Simulation summary

Within G0W0@r2SCAN, magnesite (MgCO₃) (R3̄c, no. 167) is found to have a smallest vertical quasi-particle gap at the G₀W₀ level with an r²SCAN reference of 9.59 eV and a minimum direct gap minus fundamental gap from G0W0 on top of r2SCAN of 0.45 eV.
Within G0W0@r2SCAN, InNHF (P2₁, no. 4) (start: r²SCAN) is found to have a smallest vertical quasi-particle gap at the G₀W₀ level with an r²SCAN reference of 3.62 eV and a minimum direct gap minus fundamental gap from G0W0 on top of r2SCAN of 0.07 eV.
Within G0W0@r2SCAN, Li6LaSb2As (R3m) (start: r²SCAN) is found to have a smallest vertical quasi-particle gap at the G₀W₀ level with an r²SCAN reference of 1.57 eV and a minimum direct gap minus fundamental gap from G0W0 on top of r2SCAN of 0.69 eV.
Mg₃ZnTe₄ (P4̄3m, no. 215) (start: r²SCAN) was studied in G0W0@r2SCAN, where its smallest vertical quasi-particle gap at the G₀W₀ level with an r²SCAN reference equals 3.48 eV and its minimum direct gap minus fundamental gap from G0W0 on top of r2SCAN equals 0.00 eV.